Computed values

formula, symmetry, case, functional, density of electronic states g(E) within roughly 0.4 eV on either side of the Fermi level [states/eV per atom]
MgTaPd6, "P4/mmm, tetragonal", "neutral tantalum vacancy (V_Ta), supercell of 32 atoms", r2SCAN+SOC, 0.738